Relaxed structures from a DFT study of these cases:
- a Ga vacancy with added H near the interface of amorphous SiO2 on β-Ga2O3(-201)
- a Ga vacancy near the interface of amorphous SiO2 on β-Ga2O3(-201)

They can include metastable forms and reference structures, such as a clean host or a free molecule. Learned potentials proposed many of the starting structures, and made any amorphous part.

A periodic cell (Ga59O156Si33, charge -3), relaxed in HSE06:
248
Lattice="10.5862 0 0 0.3246 10.5813 0 0 0 27.0751" pbc="T T T"
Ga 4.104 6.833 0.346
Ga 7.988 0.572 0.379
Ga 10.265 2.874 0.671
Ga 1.766 4.741 0.684
O 9.781 1.092 0.796
O 3.517 5.142 0.79
O 5.832 7.178 0.905
O 8.032 9.378 0.879
O 8.976 6.552 1.037
O 1.441 2.999 1.069
O 2.064 0.317 1.19
O 10.774 8.882 1.232
O 6.917 1.632 1.367
O 6.285 4.449 1.426
O 3.023 8.004 1.362
Ga 6.371 8.837 1.404
O 4.115 2.345 1.46
O 9.041 3.874 1.502
O 5.113 10.103 1.494
O 0.801 6.006 1.575
Ga 4.561 4.055 2.201
Ga 0.16 0.055 2.274
Ga 7.433 3.219 2.284
Ga 6.577 6.075 2.311
Ga 9.031 8.443 2.255
Ga 5.313 1.185 2.35
Ga 2.48 2.07 2.399
Ga 1.455 7.539 2.42
Ga 9.669 5.463 2.53
Ga 3.541 9.585 2.453
O 7.225 7.968 2.966
O 9.524 10.044 3.205
O 0.781 1.526 3.25
O 2.966 3.67 3.333
O 5.05 5.657 3.311
O 1.717 9.307 3.308
O 5.778 2.838 3.435
O 7.942 5.281 3.405
O 10.06 7.274 3.368
O 3.488 0.719 3.46
O 6.394 0.021 3.572
O 8.552 2.232 3.555
O 0.158 4.335 3.6
O 4.608 8.491 3.623
O 2.34 6.482 3.676
Ga 8.036 0.581 4.158
Ga 10.218 2.673 4.168
Ga 1.838 4.797 4.197
Ga 4.047 6.848 4.236
Ga 6.251 8.986 4.326
Ga 1.533 9.42 5.243
Ga 3.436 0.877 5.339
Ga 5.592 3.05 5.267
Ga 7.751 5.243 5.285
Ga 9.89 7.342 5.268
O 1.022 7.735 5.737
O 7.296 3.536 5.771
O 9.485 5.619 5.754
O 3.223 9.78 5.832
O 0.024 0.048 5.938
O 5.118 1.371 5.856
O 6.55 6.45 5.889
O 8.663 8.528 5.875
O 7.898 0.748 5.991
O 2.251 2.107 6.024
O 10.088 2.82 6
O 4.425 4.247 6.007
O 1.651 4.88 6.018
O 3.771 6.99 6.027
O 5.984 9.199 6.09
Ga 0.657 1.56 7.035
Ga 8.267 2.47 7.043
Ga 2.873 3.658 7.04
Ga 2.057 6.661 6.999
Ga 9.31 10.027 7.015
Ga 10.464 4.547 7.064
Ga 5.058 5.823 7.056
Ga 6.092 0.311 7.197
Ga 7.119 7.944 7.246
Ga 4.24 8.746 7.205
O 9.48 1.258 8.013
O 3.228 5.393 7.999
O 0.533 6.072 8.041
O 5.408 7.473 7.974
O 7.655 9.67 8.028
O 6.75 1.885 8.125
O 1.069 3.308 8.075
O 8.909 3.97 8.089
O 8.318 6.705 8.116
O 2.628 8.168 8.082
O 10.443 8.902 8.064
O 4.795 10.369 8.099
O 6.107 4.677 8.201
O 1.662 0.479 8.26
O 3.891 2.618 8.304
Ga 9.925 7.279 8.765
Ga 1.466 9.386 8.813
Ga 3.324 0.968 8.918
Ga 5.57 3.072 8.923
Ga 7.729 5.163 8.941
Ga 3.116 5.525 9.808
Ga 9.3 1.339 9.865
Ga 0.88 3.463 9.954
O 7.058 7.892 10.034
O 9.313 10.185 10.145
O 4.816 5.788 10.33
Ga 7.603 9.534 10.363
O 0.367 1.803 10.5
O 2.559 3.901 10.505
O 10.101 7.463 10.547
O 3.13 1.125 10.726
O 7.462 4.827 10.725
Ga 5.515 7.446 10.74
O 1.404 9.446 10.652
O 5.456 3.05 10.778
O 10.234 4.595 10.767
O 4.285 8.793 10.895
O 6.049 0.178 10.984
O 2.172 6.604 11.001
O 8.257 2.169 11.261
Ga 10.221 9.163 11.525
Ga 5.759 4.801 11.726
Ga 10.735 6.204 11.73
Ga 1.448 0.74 11.828
Ga 2.658 8.449 11.799
Ga 3.554 2.741 11.864
Ga 8.726 4.14 11.904
Ga 6.382 1.749 11.983
Ga 4.648 10.401 12.032
O 8.475 8.981 12.136
O 5.96 6.549 12.434
O 10.363 0.18 12.573
Ga 2.903 5.742 12.638
O 4.095 4.387 12.677
O 2.878 10.092 12.704
O 4.71 1.553 12.786
O 1.898 2.346 12.808
O 9.037 5.872 12.827
O 0.641 7.917 12.825
Ga 9.066 1.371 12.889
O 1.193 5.193 12.951
O 6.828 3.688 13.159
O 3.444 7.37 13.175
O 9.644 3.083 13.282
O 5.575 9.373 13.371
Ga 7.391 9.489 13.447
O 7.438 0.768 13.47
Ga 0.815 3.538 13.662
Ga 5.246 7.584 13.781
Si 8.411 6.561 14.189
O 7.348 7.785 14.306
Si 0.541 7.878 14.454
Si 6.878 3.936 14.791
O 9.695 7.28 14.912
O 7.761 5.287 15.015
O 0.833 9.385 14.972
O 1.583 6.857 15.125
O 0.951 4.109 15.391
O 7.546 2.635 15.541
O 5.429 4.134 15.535
O 4.897 7.154 15.506
O 9.286 0.513 15.625
Si 1.496 5.492 15.985
Si 0.506 10.516 16.051
O 1.204 1.199 16.213
Si 8.075 1.35 16.342
O 3.059 5.308 16.358
O 3.365 2.813 16.493
Si 4.197 4.201 16.576
Si 4.896 7.99 16.82
O 6.883 0.379 16.886
O 3.93 9.322 16.863
Si 2.162 2.044 17.233
O 0.541 5.861 17.248
O 6.418 8.492 17.177
O 0.541 9.716 17.451
O 8.844 1.844 17.675
Si 6.77 9.831 17.985
O 4.744 4.528 18.101
O 4.331 7.152 18.113
O 2.985 1.036 18.174
O 1.327 2.961 18.297
O 8.045 4.255 18.282
Si 3.823 10.116 18.273
Si 10.715 6.288 18.719
O 5.38 10.187 18.806
Si 8.428 2.805 18.868
Si 4.928 5.915 18.931
O 9.121 6.507 18.943
Si 1.031 9.237 18.9
O 8.007 9.575 19.02
O 6.5 6.255 19.098
O 0.814 7.668 19.147
O 2.614 9.454 19.16
Si 7.898 5.522 19.276
O 7.099 2.234 19.616
Si 0.649 3.488 19.67
O 0.611 5.101 19.7
O 9.736 2.891 19.814
O 10.581 10.057 19.863
Si 9.024 9.791 20.261
O 4.271 5.869 20.415
O 7.93 4.923 20.778
O 1.411 3.093 21.022
O 8.14 0.448 21.12
Si 6.968 1.539 21.075
O 5.516 0.855 21.291
O 9.098 8.543 21.297
O 3.335 10.248 21.711
Si 4.393 5.554 22.001
Si 4.142 0.795 22.142
O 3.529 2.268 22.115
Si 7.293 4.295 22.122
O 7.315 2.678 22.163
O 5.729 4.675 22.238
Si 2.331 3.313 22.319
O 3.038 4.759 22.418
O 0.891 8.756 22.527
Si 9.826 8.619 22.748
Si 2.172 9.748 22.795
O 4.531 6.849 22.959
O 1.194 0.558 23.247
O 8.245 4.843 23.291
O 9.333 7.287 23.527
O 9.272 9.954 23.489
O 4.531 0.52 23.683
O 1.454 3.051 23.678
O 3.072 9.17 23.996
Si 8.289 6.2 24.173
O 6.762 6.661 24.262
Si 0.922 1.677 24.36
Si 5.247 7.185 24.406
O 5.542 8.777 24.604
Si 4.401 9.886 24.629
O 9.932 1.55 24.691
Si 8.997 0.203 24.88
O 7.687 0.695 25.639
O 8.748 5.824 25.642
O 4.315 6.704 25.604
O 1.689 1.39 25.76
O 9.932 9.662 25.882
O 4.082 10.455 26.1
O 0.26 7.22 26.266
O 1.805 9.368 26.283
Si 2.262 0.149 26.657
O 0.146 4.609 26.67
Si 0.388 8.761 26.676
Si 9.847 6.029 26.8

A periodic cell (Ga59O156Si33, charge +2, net moment 1 μB), relaxed in HSE06:
248
Lattice="10.5862 0 0 0.3246 10.5813 0 0 0 27.0751" pbc="T T T"
Ga 4.165 6.878 0.271
Ga 8.063 0.608 0.371
Ga 10.339 2.91 0.61
Ga 1.812 4.806 0.659
O 3.58 5.197 0.836
O 9.836 1.141 0.86
O 5.886 7.2 0.902
O 8.119 9.426 0.942
O 1.523 3.047 1.066
O 8.995 6.525 1.078
O 2.138 0.349 1.207
Ga 6.446 8.858 1.296
O 10.813 8.879 1.287
O 7 1.66 1.421
O 3.121 8.021 1.39
O 4.224 2.429 1.512
O 6.359 4.515 1.481
O 5.226 10.152 1.533
O 9.161 3.868 1.583
O 0.912 6.003 1.687
Ga 0.209 0.085 2.263
Ga 7.523 3.265 2.266
Ga 4.628 4.277 2.262
Ga 6.713 6.155 2.315
Ga 9.108 8.478 2.297
Ga 5.469 1.161 2.43
Ga 2.433 2.116 2.429
Ga 1.558 7.572 2.421
Ga 3.595 9.63 2.378
Ga 9.78 5.481 2.538
O 7.276 8.014 2.98
O 0.82 1.552 3.304
O 3.058 3.712 3.319
O 1.808 9.354 3.32
O 9.614 10.07 3.279
O 3.582 0.847 3.408
O 5.762 2.886 3.416
O 5.185 5.758 3.403
O 10.131 7.302 3.416
O 8.04 5.327 3.454
O 6.472 0.101 3.682
O 8.576 2.315 3.652
O 0.238 4.394 3.72
O 4.613 8.597 3.675
O 2.428 6.552 3.769
Ga 8.147 0.628 4.173
Ga 10.27 2.728 4.202
Ga 1.937 4.85 4.23
Ga 4.126 6.939 4.282
Ga 6.284 9.035 4.264
Ga 5.675 3.124 5.249
Ga 1.677 9.454 5.22
Ga 3.506 0.984 5.281
Ga 7.873 5.247 5.298
Ga 10.065 7.342 5.281
O 5.192 1.442 5.835
O 7.362 3.57 5.843
O 1.159 7.806 5.828
O 3.35 9.889 5.839
O 9.562 5.68 5.874
O 0.196 0.089 5.984
O 8.015 0.751 6.035
O 2.353 2.2 6.021
O 6.695 6.44 6.045
O 8.852 8.526 5.986
O 10.179 2.851 6.067
O 4.541 4.301 6.077
O 1.809 4.965 6.087
O 3.981 7.08 6.126
O 6.122 9.179 6.082
Ga 6.21 0.393 7.038
Ga 9.545 10.076 6.976
Ga 0.823 1.609 7.059
Ga 8.414 2.508 7.08
Ga 2.984 3.723 7.09
Ga 10.592 4.603 7.11
Ga 5.157 5.838 7.121
Ga 2.198 6.718 7.1
Ga 7.332 7.927 7.09
Ga 4.363 8.845 7.15
O 7.749 9.718 7.975
O 9.632 1.259 8.072
O 6.874 1.881 8.146
O 1.221 3.359 8.104
O 9.018 4.03 8.132
O 0.627 6.152 8.063
O 2.794 8.266 8.086
O 5.017 10.403 8.144
O 3.417 5.48 8.158
O 5.6 7.609 8.156
O 10.534 9.037 8.221
O 1.856 0.553 8.32
O 4.005 2.639 8.317
O 6.196 4.772 8.333
O 8.328 6.9 8.397
Ga 10.063 7.354 8.829
Ga 5.684 3.099 8.86
Ga 1.638 9.453 8.851
Ga 3.517 0.994 8.983
Ga 7.87 5.208 8.979
Ga 7.529 9.914 9.74
Ga 9.55 1.346 9.912
Ga 1.141 3.467 9.971
Ga 3.348 5.6 10.032
Ga 5.502 7.752 10.029
O 9.195 10.297 10.443
O 0.625 1.804 10.544
O 2.817 3.915 10.557
O 5.061 6.059 10.604
O 10.196 7.499 10.614
O 5.577 3.141 10.735
O 10.54 4.645 10.73
O 7.051 8.442 10.699
O 4.235 8.903 10.663
O 1.491 9.556 10.677
O 7.633 5.015 10.815
O 2.214 6.784 10.817
O 6.094 0.34 10.918
O 3.454 1.204 10.867
O 8.482 2.381 11.079
Ga 10.368 9.155 11.531
Ga 5.963 4.801 11.709
Ga 0.572 6.229 11.665
Ga 6.661 1.957 11.765
Ga 9.023 4.233 11.803
Ga 2.735 8.366 11.787
Ga 4.665 10.34 11.835
Ga 1.58 0.741 11.935
Ga 3.672 2.898 11.982
Ga 7.361 9.656 12.356
O 10.476 0.195 12.578
O 8.831 8.625 12.638
O 9.403 5.911 12.699
O 3.037 10.044 12.703
O 4.358 4.53 12.757
O 0.886 7.98 12.824
Ga 9.24 1.443 12.862
O 2.082 2.365 12.903
O 7.59 0.757 12.961
O 1.584 5.189 12.967
O 3.831 7.311 13.021
O 5.075 1.942 13.14
O 6.885 3.637 13.075
O 9.802 3.135 13.182
O 5.754 9.479 13.174
Si 8.621 7.155 13.395
O 7.028 6.92 13.471
Ga 3.218 5.718 13.618
Ga 0.93 3.601 13.685
Ga 5.427 7.805 13.848
Si 5.979 2.83 14.239
Si 0.5 8.026 14.432
O 9.555 7.515 14.7
O 0.832 9.495 14.966
O 1.451 6.931 15.123
O 6.993 1.997 15.192
O 5.125 3.713 15.304
O 0.641 4.226 15.36
O 4.853 7.239 15.438
O 8.219 4.914 15.544
O 9.038 0.313 15.585
O 3.026 5.213 15.606
Si 1.353 5.528 15.924
O 7.506 5.722 16.051
Si 10.846 10.441 16.139
Si 7.769 1.089 16.281
O 0.886 1.145 16.422
O 2.899 2.843 16.415
Si 3.958 4.039 16.365
Si 4.745 7.957 16.846
O 3.807 9.293 16.854
O 6.678 0.169 17.016
O 6.264 8.335 17.279
O 8.556 1.911 17.41
Si 1.929 1.969 17.363
O 0.771 5.855 17.366
O 10.819 9.491 17.432
O 4.433 4.508 17.836
O 4.057 7.024 17.986
O 2.977 1.026 18.12
Si 6.585 9.656 18.143
O 7.8 4.156 18.278
Si 3.659 10.063 18.287
O 1.202 2.882 18.466
Si 10.581 6.227 18.746
O 8.965 6.409 18.7
Si 8.209 2.69 18.762
Si 4.715 5.812 18.817
O 6.286 6.13 18.944
Si 0.791 9.162 18.918
O 5.17 9.994 18.913
O 2.369 9.469 19.081
Si 7.728 5.48 19.186
O 7.811 9.414 19.163
O 0.611 7.606 19.266
O 6.941 2.017 19.512
O 9.511 2.723 19.715
O 0.307 5.01 19.736
Si 0.39 3.402 19.768
O 10.379 10.037 19.855
O 4.103 5.735 20.311
Si 8.86 9.718 20.358
O 7.815 5.02 20.73
Si 6.832 1.485 21.046
O 7.976 0.374 21.208
O 1.072 3.086 21.176
O 5.374 0.836 21.286
O 9.008 8.469 21.373
O 3.217 10.197 21.701
Si 4.265 5.508 21.928
O 3.333 2.244 21.973
O 7.224 2.699 22.026
Si 7.187 4.311 22.045
Si 3.987 0.795 22.102
O 5.615 4.659 22.167
Si 2.178 3.3 22.325
O 2.908 4.738 22.376
O 0.817 8.704 22.553
Si 9.767 8.555 22.801
Si 2.078 9.714 22.805
O 4.437 6.818 22.881
O 8.132 4.817 23.248
O 1.093 0.524 23.27
O 9.287 7.234 23.606
O 9.235 9.898 23.557
O 4.347 0.589 23.671
O 1.442 3.028 23.766
O 2.975 9.169 24.031
Si 8.198 6.148 24.154
O 6.684 6.646 24.26
Si 5.174 7.194 24.303
Si 0.872 1.649 24.377
O 5.477 8.792 24.473
Si 4.332 9.894 24.578
O 9.882 1.565 24.741
Si 8.967 0.203 24.892
O 8.653 5.743 25.646
O 4.269 6.746 25.557
O 7.657 0.684 25.679
O 1.626 1.336 25.8
O 9.948 9.735 25.969
O 4.084 10.414 26.105
O 10.766 7.222 26.3
O 1.825 9.296 26.378
Si 2.261 0.107 26.643
O 0.155 4.645 26.713
Si 0.367 8.758 26.701
Si 9.76 6.019 26.756

A periodic cell (Ga59HO156Si33, charge -2), relaxed in r2SCAN:
249
Lattice="10.5862 0 0 0.3246 10.5813 0 0 0 27.0751" pbc="T T T"
Ga 4.105 6.855 0.327
Ga 7.998 0.592 0.405
Ga 10.27 2.883 0.682
Ga 1.768 4.763 0.709
O 9.795 1.095 0.836
O 3.525 5.165 0.813
O 5.836 7.182 0.907
O 8.05 9.389 0.901
O 1.448 3.014 1.093
O 8.969 6.533 1.057
O 2.08 0.322 1.22
O 10.766 8.884 1.267
O 6.936 1.647 1.415
O 3.033 8.009 1.39
Ga 6.379 8.843 1.381
O 4.126 2.372 1.477
O 6.301 4.468 1.457
O 5.132 10.116 1.527
O 9.063 3.866 1.569
O 0.831 5.992 1.673
Ga 4.568 4.083 2.225
Ga 0.164 0.064 2.301
Ga 7.445 3.236 2.337
Ga 6.593 6.096 2.334
Ga 9.042 8.452 2.287
Ga 5.32 1.208 2.372
Ga 2.486 2.089 2.413
Ga 1.485 7.541 2.462
Ga 3.539 9.603 2.457
Ga 9.694 5.46 2.563
O 7.22 7.982 2.987
O 0.796 1.529 3.294
O 1.718 9.313 3.337
O 9.531 10.046 3.261
O 2.979 3.686 3.372
O 5.08 5.674 3.371
O 10.054 7.278 3.42
O 3.499 0.742 3.47
O 5.784 2.865 3.468
O 7.952 5.29 3.453
O 6.393 0.061 3.62
O 8.556 2.246 3.633
O 0.159 4.352 3.698
O 4.579 8.511 3.665
O 2.353 6.51 3.769
Ga 8.046 0.588 4.203
Ga 10.238 2.67 4.224
Ga 1.856 4.806 4.257
Ga 4.067 6.857 4.297
Ga 6.223 9.023 4.308
Ga 3.415 0.928 5.337
Ga 5.586 3.072 5.294
Ga 7.761 5.225 5.32
Ga 9.93 7.328 5.313
Ga 1.539 9.428 5.261
O 7.292 3.531 5.831
O 9.471 5.635 5.846
O 1.044 7.755 5.816
O 3.236 9.814 5.827
O 5.113 1.38 5.859
O 0.033 0.057 5.974
O 2.238 2.15 6.038
O 6.566 6.429 6.005
O 8.703 8.516 5.971
O 7.884 0.705 6.058
O 10.083 2.808 6.069
O 4.418 4.266 6.052
O 1.672 4.918 6.093
O 3.85 7.027 6.118
O 6.016 9.159 6.107
Ga 0.685 1.568 7.094
Ga 8.291 2.468 7.099
Ga 2.875 3.673 7.122
Ga 10.485 4.559 7.127
Ga 5.042 5.789 7.136
Ga 2.068 6.667 7.107
Ga 9.378 10.042 7.063
Ga 6.098 0.345 7.167
Ga 7.197 7.913 7.151
Ga 4.232 8.788 7.159
O 9.486 1.21 8.087
O 6.763 1.88 8.148
O 1.097 3.315 8.127
O 8.928 3.974 8.13
O 3.265 5.411 8.116
O 0.509 6.104 8.092
O 5.452 7.539 8.115
O 2.664 8.204 8.097
O 7.618 9.653 8.107
O 4.84 10.355 8.105
O 10.431 8.948 8.194
O 1.712 0.468 8.264
O 3.919 2.588 8.311
O 6.108 4.694 8.273
O 8.258 6.798 8.298
Ga 9.934 7.3 8.887
Ga 1.506 9.394 8.886
Ga 3.364 0.943 8.969
Ga 5.58 3.057 8.959
Ga 7.763 5.152 8.98
Ga 9.339 1.298 9.955
Ga 0.943 3.438 10.029
Ga 3.127 5.532 9.998
Ga 5.329 7.662 10.025
Ga 7.431 9.693 10.031
O 4.848 5.929 10.435
O 9.151 10.197 10.424
O 0.43 1.764 10.509
O 2.642 3.855 10.558
O 6.996 8.038 10.583
O 10.007 7.456 10.665
O 4.163 8.892 10.674
O 1.368 9.494 10.699
O 5.982 0.329 10.806
O 3.155 1.13 10.765
O 5.471 3.116 10.8
O 10.339 4.607 10.831
O 7.52 4.883 10.756
O 2.053 6.739 10.819
O 8.309 2.233 11.246
Ga 10.248 9.146 11.613
Ga 5.794 4.819 11.704
Ga 0.37 6.221 11.726
Ga 2.683 8.35 11.784
Ga 1.522 0.691 11.882
Ga 4.69 10.405 11.946
Ga 6.43 1.787 11.991
Ga 3.589 2.765 11.952
Ga 8.788 4.194 11.951
H 6.851 6.912 11.992
O 10.449 0.23 12.622
O 6.336 6.372 12.642
O 2.977 10 12.704
O 4.757 1.537 12.793
O 4.226 4.392 12.781
O 0.866 7.859 12.83
Ga 9.124 1.39 12.887
O 1.957 2.321 12.886
O 9.146 5.857 12.889
O 9.065 8.745 12.917
O 1.407 5.149 12.986
O 3.717 7.283 13.03
O 6.922 3.621 13.136
O 5.753 9.344 13.164
O 7.474 0.748 13.338
O 9.683 3.094 13.303
Ga 3.099 5.663 13.439
Ga 7.556 9.458 13.449
Ga 0.837 3.529 13.69
Ga 5.434 7.631 13.777
Si 8.46 6.558 14.229
O 7.341 7.761 14.448
Si 0.519 7.904 14.426
Si 6.973 3.875 14.766
O 0.858 9.395 14.949
O 7.8 5.247 15.03
O 9.769 7.184 15.016
O 1.636 6.905 15.085
O 0.756 4.17 15.423
O 7.634 2.575 15.518
O 5.495 3.994 15.489
O 4.821 7.247 15.454
O 9.238 0.412 15.627
O 3.132 5.171 15.629
Si 1.492 5.509 15.892
Si 0.471 10.465 16.066
O 1.131 1.174 16.276
Si 8.08 1.292 16.364
O 3.241 2.808 16.446
Si 4.168 4.13 16.371
Si 4.835 8.068 16.785
O 6.829 0.396 16.906
O 3.894 9.417 16.852
O 6.36 8.519 17.182
Si 2.09 2.04 17.275
O 0.94 5.893 17.357
O 0.501 9.614 17.439
O 8.872 1.741 17.704
O 4.479 4.615 17.908
O 4.224 7.201 18.04
Si 6.726 9.845 18.009
O 2.959 1.086 18.235
O 8.035 4.163 18.179
O 1.256 2.976 18.322
Si 3.785 10.154 18.299
Si 10.75 6.279 18.709
O 9.123 6.441 18.683
Si 8.405 2.746 18.848
Si 4.847 5.934 18.797
O 6.449 6.169 18.83
O 5.34 10.197 18.844
Si 0.99 9.226 18.919
O 7.971 9.576 19.034
Si 7.875 5.495 19.085
O 2.576 9.456 19.159
O 0.735 7.673 19.254
O 7.043 2.209 19.569
Si 0.579 3.478 19.709
O 0.505 5.09 19.744
O 9.668 2.867 19.85
O 10.556 10.101 19.851
O 4.283 5.884 20.323
Si 9.003 9.822 20.263
O 7.884 5.009 20.638
O 8.134 0.487 21.12
Si 6.953 1.569 21.062
O 1.35 3.085 21.059
O 5.519 0.868 21.331
O 9.077 8.578 21.309
O 3.325 10.276 21.717
Si 4.381 5.59 21.925
Si 7.297 4.374 22.009
O 3.529 2.308 22.086
O 7.332 2.756 22.087
Si 4.128 0.829 22.156
O 5.728 4.727 22.166
Si 2.322 3.341 22.314
O 3.022 4.797 22.343
O 0.875 8.794 22.525
Si 9.811 8.675 22.758
Si 2.157 9.782 22.799
O 4.507 6.876 22.909
O 8.262 4.941 23.166
O 1.18 0.596 23.258
O 9.28 10.026 23.498
O 9.31 7.365 23.572
O 4.475 0.579 23.716
O 1.495 3.084 23.712
O 3.045 9.197 24.012
Si 8.268 6.235 24.137
O 6.728 6.652 24.258
Si 0.947 1.708 24.387
Si 5.219 7.207 24.363
O 5.537 8.801 24.543
Si 4.388 9.903 24.63
O 9.958 1.595 24.756
Si 9.012 0.246 24.906
O 8.724 5.804 25.605
O 4.288 6.75 25.583
O 7.697 0.733 25.673
O 1.725 1.389 25.782
O 9.931 9.679 25.899
O 4.098 10.412 26.136
O 0.233 7.219 26.301
O 1.803 9.358 26.324
Si 2.276 0.138 26.677
O 10.714 4.624 26.71
Si 0.373 8.766 26.701
Si 9.795 6.028 26.78
